{"compound": "α-cristobalite SiO2(101) with 4.9 single silanols per nm²", "system": "tetrakis(ethylmethylamido)hafnium adsorbed, 1.63 nm² cell, gas at 10 Pa", "method": "transition-state theory on ωB97M-V//r2SCAN+rVV10", "remark": "not checked against measurements", "base-10 logarithm of the equilibrium fractional coverage of the intact adsorbate at 250 °C, without reactions": -6.2}
{"compound": "bare a-HfO2", "system": "bis(ethylbenzene)molybdenum adsorbed, 10 Pa gas pressure, 1.19 nm² cell", "method": "transition-state theory on optB88-vdW//r2SCAN+rVV10", "remark": "not checked against measurements; crowded by its periodic images; one patch of a glass that a learned potential made", "base-10 logarithm of the equilibrium fractional coverage of the intact adsorbate at 250 °C, without reactions": -0.4}
{"compound": "Cl-capped silicon (100)-(2×1) surface, one Cl on each atom of the dimers", "system": "MoCl5 adsorbed, 10 Pa gas pressure, 1.18 nm² cell", "method": "transition-state theory on r2SCAN+rVV10", "remark": "not checked against measurements", "base-10 logarithm of the equilibrium fractional coverage of the intact adsorbate at 250 °C, without reactions": -9.6}
{"compound": "Si0.5Ge0.5(100)-(2×1), with one H on each dimer atom", "system": "GeCl4 adsorbed, 1.22 nm² cell, gas at 10 Pa", "method": "transition-state theory on ωB97M-V//r2SCAN+rVV10", "remark": "not checked against measurements; one random arrangement of the alloy", "base-10 logarithm of the equilibrium fractional coverage of the intact adsorbate at 250 °C, without reactions": -8.2}
{"compound": "bare W(110) slab", "system": "H2O adsorbed on a full inhibitor layer of 1,3-dimethylimidazol-2-ylidene (bound by IMe → C5H7N2* + ½ H2; 3.4 per nm²), 10 Pa gas pressure, 1.48 nm² cell", "method": "transition-state theory on rev-vdW-DF2//r2SCAN+rVV10", "remark": "r2SCAN+rVV10 missed its lab check on layers' densities and losses", "base-10 logarithm of the equilibrium fractional coverage of the intact adsorbate at 250 °C, without reactions": -8.2}
{"compound": "bare TiN(100)", "system": "H2 adsorbed on a full inhibitor layer of pyrrole (bound by pyrrole → C4H4N* + ½ H2; 3.9 per nm²), 1.78 nm² cell, gas at 10 Pa", "method": "transition-state theory on optB88-vdW//r2SCAN+rVV10", "remark": "r2SCAN+rVV10 missed its lab check on layers' densities and losses; includes a rearrangement of the surface", "base-10 logarithm of the equilibrium fractional coverage of the intact adsorbate at 250 °C, without reactions": -9.7}
{"compound": "bare Co(0001) slab", "system": "HfCl4 adsorbed on a full inhibitor layer of trimethoxy(propyl)silane (bound by Si(nPr)(OMe)3 → SiC6H15O3* + ½ H2; 1.4 per nm²), 10 Pa gas pressure, 1.47 nm² cell", "method": "transition-state theory on optB88-vdW//r2SCAN+rVV10", "remark": "not checked against measurements; the inhibitors move aside, over an unknown barrier; with estimated vibrations", "base-10 logarithm of the equilibrium fractional coverage of the intact adsorbate at 250 °C, without reactions": 0.0}
{"compound": "bare Ru(0001) slab", "system": "bis(ethylcyclopentadienyl)ruthenium adsorbed on a full inhibitor layer of butyltrihydroxysilane (bound by Si(nBu)(OH)3 → SiC4H11O3* + ½ H2; 5.1 per nm²), 10 Pa gas pressure, 1.57 nm² cell", "method": "transition-state theory on rev-vdW-DF2//r2SCAN+rVV10", "remark": "not checked against measurements; with estimated vibrations", "base-10 logarithm of the equilibrium fractional coverage of the intact adsorbate at 250 °C, without reactions": -9.4}
{"compound": "hydroxylated monoclinic ZrO2(-111), with 4.5 bridging OH per nm², carrying the product of Mo(C6H6)2 → Mo(C6H6)* + C6H6", "system": "H2 adsorbed, 10 Pa gas pressure, 1.33 nm² cell", "method": "transition-state theory on r2SCAN+rVV10", "remark": "not checked against measurements; the precursor's own reaction is doubtful", "base-10 logarithm of the equilibrium fractional coverage of the intact adsorbate at 250 °C, without reactions": -7.7}
{"compound": "amorphous Si3N4 film surface with NH2 and NH site densities of 4.3 and 4.3 nm⁻², respectively", "system": "tetrakis(dimethylamido)hafnium adsorbed on a full inhibitor layer of octylphosphonic acid (bound by OctPO3H2 + NH2* → PC8H18O3* + NH3; 4.3 per nm²), 10 Pa gas pressure, 1.16 nm² cell", "method": "transition-state theory on optB88-vdW//r2SCAN+rVV10", "remark": "not checked against measurements; one patch of a glass that a learned potential made; the slab has a lower form; with estimated vibrations", "base-10 logarithm of the equilibrium fractional coverage of the intact adsorbate at 250 °C, without reactions": -7.8}
{"compound": "clean C54-TiSi2(001)", "system": "H2 adsorbed on a full inhibitor layer of aniline (bound by aniline → C6H6N* + H*; 4.5 per nm²), 10 Pa gas pressure, 1.57 nm² cell", "method": "transition-state theory on rev-vdW-DF2//r2SCAN+rVV10", "remark": "r2SCAN+rVV10 missed its lab check on layers' densities and losses; the slab has a lower form", "base-10 logarithm of the equilibrium fractional coverage of the intact adsorbate at 250 °C, without reactions": -9.5}
{"compound": "bare c-TaN(100) (distorted)", "system": "tetrakis(dimethylamido)hafnium adsorbed on a full inhibitor layer of bis(dimethylamino)dimethylsilane (bound by SiMe2(NMe2)2 → SiC4H12N* + C2H6N*; 1.3 per nm²), 10 Pa gas pressure, 1.54 nm² cell", "method": "transition-state theory on optB88-vdW//r2SCAN+rVV10", "remark": "not checked against measurements; its electronic state is in doubt; the ideal slab's distortion is peculiar to this cell; with estimated vibrations", "base-10 logarithm of the equilibrium fractional coverage of the intact adsorbate at 250 °C, without reactions": -6.1}
{"compound": "bare Mo(110) slab", "system": "Mo(CO)6 adsorbed on a full inhibitor layer of 2,2,6,6-tetramethyl-3,5-heptanedione (enol) (bound by Hthd → C11H19O2* + ½ H2; 1.3 per nm²), 10 Pa gas pressure, 1.54 nm² cell", "method": "transition-state theory on optB88-vdW//r2SCAN+rVV10", "remark": "not checked against measurements; it binds more strongly between the inhibitors; with estimated vibrations", "base-10 logarithm of the equilibrium fractional coverage of the intact adsorbate at 250 °C, without reactions": -9.8}
{"compound": "bare Cu(111)", "system": "(tert-butylimido)tris(dimethylamido)tantalum adsorbed on a full inhibitor layer of butanethiol (bound by BuSH → C4H9S* + ½ H2; 6.1 per nm²), 1.48 nm² cell, gas at 10 Pa", "method": "transition-state theory on r2SCAN+rVV10", "remark": "not checked against measurements; with estimated vibrations", "base-10 logarithm of the equilibrium fractional coverage of the intact adsorbate at 250 °C, without reactions": -11.4}
{"compound": "disordered RuO2 layer on Ru(0001), with 3.8 OH per nm² (a model of ruthenium's native oxide)", "system": "tricarbonyl(trimethylenemethane)ruthenium adsorbed on a full inhibitor layer of acetylacetone (enol) (bound by Hacac + OH* → C5H7O2* + H2O; 2.5 per nm²), 10 Pa gas pressure, 1.57 nm² cell", "method": "transition-state theory on rev-vdW-DF2//r2SCAN+rVV10", "remark": "not checked against measurements; its electronic state is in doubt; one patch of a glass that a learned potential made; with estimated vibrations", "base-10 logarithm of the equilibrium fractional coverage of the intact adsorbate at 250 °C, without reactions": -6.5}
{"compound": "hydroxylated wurtzite ZnO(0001), with 5.6 bridging OH per nm²", "system": "Mo(CO)6 adsorbed, 1.08 nm² cell, gas at 10 Pa", "method": "transition-state theory on rev-vdW-DF2//r2SCAN+rVV10", "remark": "not checked against measurements; the polar slab has an unscreened field", "base-10 logarithm of the equilibrium fractional coverage of the intact adsorbate at 250 °C, without reactions": -10.7}
{"compound": "Cu2O(100) with 5.6 bridging OH per nm² (a model of copper's native oxide), carrying the product of Ru(C6H6)(chd) → C12H13Ru* + H* (by C-H scission, and then H2O leaves to the gas, taking the surface's OH with it)", "system": "H2 adsorbed, 10 Pa gas pressure, 1.43 nm² cell", "method": "transition-state theory on HSE06-D3(BJ)//r2SCAN+rVV10", "remark": "not checked against measurements; the precursor's own reaction is doubtful", "base-10 logarithm of the equilibrium fractional coverage of the intact adsorbate at 250 °C, without reactions": -7.7}
{"compound": "bare a-Al2O3", "system": "bis(cyclopentadienyl)ruthenium adsorbed, 10 Pa gas pressure, 1.11 nm² cell", "method": "transition-state theory on optB88-vdW//r2SCAN+rVV10", "remark": "not checked against measurements; includes a rearrangement of the surface; one patch of a glass that a learned potential made", "base-10 logarithm of the equilibrium fractional coverage of the intact adsorbate at 250 °C, without reactions": -1.1}
{"compound": "bare Pt(111) slab", "system": "MoCl5 adsorbed on a full inhibitor layer of butanethiol (bound by BuSH → C4H9S* + ½ H2; 5.4 per nm²), less one molecule per cell,, 10 Pa gas pressure, 1.67 nm² cell", "method": "transition-state theory on r2SCAN+rVV10", "remark": "not checked against measurements; the inhibitors move aside, over an unknown barrier; with estimated vibrations", "base-10 logarithm of the equilibrium fractional coverage of the intact adsorbate at 400 °C, without reactions": -1.8}
{"compound": "model native oxide of W: a-WO3, 4.1 OH nm⁻²", "system": "bis(ethylbenzene)molybdenum adsorbed, 10 Pa gas pressure, 1.46 nm² cell", "method": "transition-state theory on optB88-vdW//r2SCAN+rVV10", "remark": "not checked against measurements; an electron probably moves on adsorption; one patch of a glass that a learned potential made; the adsorbed molecule is an ion", "base-10 logarithm of the equilibrium fractional coverage of the intact adsorbate at 250 °C, without reactions": 0.0}
{"compound": "hydroxylated hexagonal La2O3(0001), with 10.0 OH per nm²", "system": "HfCl4 adsorbed on a full inhibitor layer of aniline (bound by aniline + OH* → C6H6N* + H2O; 3.3 per nm²), 1.20 nm² cell, gas at 10 Pa", "method": "transition-state theory on r2SCAN+rVV10", "remark": "not checked against measurements; the slab has a lower form; the surface has many forms, and lower ones may exist; with estimated vibrations", "base-10 logarithm of the equilibrium fractional coverage of the intact adsorbate at 250 °C, without reactions": -8.3}
{"compound": "amorphous MoO3 with 4.1 OH/nm² (native-oxide model for Mo) after O-H* + MoO2Br2 → O-MoO2Br* + HBr", "system": "H2 adsorbed, 10 Pa gas pressure, 1.46 nm² cell", "method": "transition-state theory on r2SCAN+rVV10", "remark": "not checked against measurements; one patch of a glass that a learned potential made; the precursor's own reaction is doubtful", "base-10 logarithm of the equilibrium fractional coverage of the intact adsorbate at 250 °C, without reactions": -7.1}
{"compound": "amorphous Ta2O5 surface with 4.7 OH per nm², after Ru(cymene)(chd) adsorption via H transfer from O-H* to chd, giving O-Ru(cymene)(chd·H)*", "system": "H2 adsorbed, 10 Pa gas pressure, 1.27 nm² cell", "method": "transition-state theory on r2SCAN+rVV10", "remark": "not checked against measurements; one patch of a glass that a learned potential made; the slab has a lower form", "base-10 logarithm of the equilibrium fractional coverage of the intact adsorbate at 250 °C, without reactions": -7.8}